With transition-state theory on RPBE with r²SCAN+rVV10's prefactor, we obtain for a single Al adatom on Al(111) with 25% of the surface-layer atoms replaced by Cu (remark: not checked against measurements; the added element's arrangement is assumed; the prefactor is assumed, and may be tenfold off) an exchange rate per path with a surface atom at 25 °C of 9.7e+06 s⁻¹, an exchange rate per path with a surface atom at 100 °C of 1.5e+08 s⁻¹, an exchange rate per path with a surface atom at 250 °C of 3.2e+09 s⁻¹ and an exchange rate per path with a surface atom at 400 °C of 1.8e+10 s⁻¹.

Calculations on a single Ni adatom on Ag(110) with transition-state theory on r²SCAN+rVV10 (remark: this method missed its lab check on barriers; the adatom is metastable, as it's lower once it enters or rearranges the surface; the prefactor is assumed, and may be tenfold off) yield an exchange rate per path with a surface atom at 25 °C of 6.6e+07 s⁻¹, an exchange rate per path with a surface atom at 100 °C of 5.5e+08 s⁻¹, an exchange rate per path with a surface atom at 250 °C of 6.1e+09 s⁻¹ and an exchange rate per path with a surface atom at 400 °C of 2.3e+10 s⁻¹.